Calculated properties

Q: What does PET-OMat-S (machine-learned potential) give for RhPt3 [P63/mmc, no. 194]?
A: The mean atomic volume is 15.3 Å3/atom.

Task: estimate the BEEF-vdW result for Cu2Ta3 [I4/mmm, no. 139] (remark: without LO-TO splitting).
Answer: highest phonon wavenumber at q = 0 (without LO–TO splitting) 192 cm-1

Task: estimate the r²SCAN+SOC result for ordered Zr0.5Hf0.5N [R-3m, no. 166].
Answer: electronic density of states near the Fermi level (within about 0.2 eV) 0.306 states/eV per atom and average Fermi velocity 8.491 10⁵ m/s

Q: What does MACE-MPA-0 (machine-learned potential) give for ZrCaSb2 [R3m, no. 160]?
A: The elastic constant C44 is 36.01 GPa, the ν_H is 0.266, the longitudinal acoustic velocity (polycrystalline average) is 4.023 km/s, the v_t (polycrystal) is 2.270 km/s and the Θ_D (elastic) is 245.3 K.

Task: estimate the LDA result for Ga3IrCa [I4mm, no. 107].
Answer: mean atomic volume 18.4 Å3/atom

Task: estimate the LDA result for GeSi2 [Imma, no. 74] ((001) biaxial strain, ε = -2%).
Answer: strain energy per atom 8.733 meV per atom and average in-plane normal stress (+ tensile, − compressive) -3.475 GPa

Task: estimate the HSE06 result for ZnCd2SeTe2 [Imm2, no. 44].
Answer: calculated direct gap E_g,dir 1.472 eV

Q: What does PBEsol give for TiFe5 [F-43m] (at 5 GPa)?
A: The calculated energy gap is 0.00 eV.

Task: estimate the PBEsol result for Al2Ga3InSb6 [Cm, no. 8].
Answer: G_VRH 28.10 GPa, Hill-averaged Young's modulus 71.09 GPa, ω_max(Γ) of the simulation cell 313.3 cm-1, enthalpy of mixing ΔH_mix from the Cm end members Ga2AlSb3 and In2AlSb3 5.552 meV per atom, ν_H 0.265 and Vickers hardness (empirical model) 4.243 GPa

Q: What does HSE06 give for LiNaSe [F-43m, no. 216]?
A: The calculated energy gap is 3.52 eV.

Task: estimate the HSE06 result for AgNa2Cl3 [Immm, no. 71] ((001) biaxial strain, ε = -2%).
Answer: lowest zone-center optical phonon frequency (negative if imaginary) 53.62 cm-1

Task: estimate the r2SCAN result for Sc2LuS4 [C2/m, no. 12].
Answer: mean atomic volume 21.0 Å3/atom

Q: What does HSE06 give for Na2Rb2SeTe [P4mm, no. 99] (lattice parameters set to Cs2Na2SeTe values)?
A: The calculated direct gap E_g,dir is 2.485 eV.

Q: What does PBEsol give for SnBaSc2O6 [R3, no. 146]?
A: The elastic constant C33 is 209.8 GPa, the elastic constant C44 is 54.35 GPa, the ν_H is 0.300, the longitudinal acoustic velocity (polycrystalline average) is 6.394 km/s, the v_t (polycrystal) is 3.417 km/s and the Θ_D (elastic) is 480.6 K.

Q: What does LDA give for Cd4SeTe3 [Cmmm]?
A: The formation energy from the elements is -0.29 eV per atom.

Q: What does r2SCAN give for cubic perovskite barium metasilicate [Pm-3m, no. 221]?
A: The lowest zone-center optical phonon frequency (negative if imaginary) is -130.4 cm-1.

Task: estimate the PBEsol result for Al3Cu2PdZr2Sc [Amm2, no. 38].
Answer: mean atomic volume 16.6 Å3/atom

Task: estimate the HSE06 result for PdCs2F6 [P-3m1, no. 164] (at p = 5 GPa).
Answer: calculated energy gap 4.32 eV

Task: estimate the PBEsol result for Nb2CSb MAX phase.
Answer: lowest zone-center optical phonon frequency (negative if imaginary) 85.06 cm-1

Q: What does PBEsol give for Ca3Se2Te [P-3m1]?
A: The conduction-band effective mass is 0.36 m0.

Task: estimate the LDA result for Ag6SbAsO8 [P23, no. 195].
Answer: electronic density of states near the Fermi level (within about 0.4 eV) 0.368 states/eV per atom

Q: What does HISS give for LiNa3Cs2F6 [C2, no. 5]?
A: The calculated energy gap is 9.18 eV.

Task: estimate the HSE06 result for WTa5 [P-3m1, no. 164] (at p = 16 GPa).
Answer: mean atomic volume 16.6 Å3/atom

Task: estimate the HSE06+D3(BJ) result for ordered CuBr1.5Cl0.5 [Pm, no. 6] (lattice parameters set to Ag2Br3Cl values).
Answer: maximum spin magnetic moment on a single atom 0.585 μ_B

Q: What does PBEsol give for ordered In0.75Ga0.25N [I-42m, no. 121] ((001) biaxial strain, ε = +1%)?
A: The strain energy per atom is 1.329 meV per atom and the average in-plane normal stress (+ tensile, − compressive) is 1.489 GPa.

Q: What does r2SCAN give for Fr2K2OBr2 [I4/mmm]?
A: The volumetric mass density is 4.481 g/cm3, the average nearest-neighbour interatomic distance is 2.947 Å, the unit-cell edge length a is 5.327 Å, the unit-cell parameter c is 18.28 Å and the mean distance between the bromine site and the 9 closest atoms is 3.698 Å.

Task: estimate the r2SCAN result for Sn4Co2Fe [I4/mmm, no. 139] (remark: doubtful).
Answer: mean atomic volume 17.4 Å3/atom

Q: What does HSE06 give for AuCa3N [Pm-3m, no. 221] (-1.2% axial strain in the [001] direction)?
A: The electronic density of states near the Fermi level (within about 0.2 eV) is 0.435 states/eV per atom, the strain energy per atom is 0.965 meV per atom and the uniaxial stress (tension positive) is -1.192 GPa.

Q: What does HSE06 give for InV3C2 [P63/mmc, no. 194] (remark: without LO-TO splitting)?
A: The highest phonon wavenumber at q = 0 (without LO–TO splitting) is 709 cm-1.

Task: estimate the r2SCAN result for Mg3VRh4 [R-3m].
Answer: volumetric mass density 7.773 g/cm3, average nearest-neighbour interatomic distance 2.578 Å, unit-cell edge length a 4.337 Å, unit-cell parameter c 21.07 Å and mean distance between the vanadium site and the 8 closest atoms 2.596 Å

Q: What does PBEsol give for MgYZn4 [Immm]?
A: The formation energy from the elements is -0.24 eV per atom.

Q: What does PBEsol give for RuN2 [Pnnm] (+1.5% uniaxial strain along [001]) (remark: doubtful: the average over energy may be far from the value at the Fermi level itself, and can even change the other way)?
A: The electronic density of states near the Fermi level (within about 0.2 eV) is 0.409 states/eV per atom.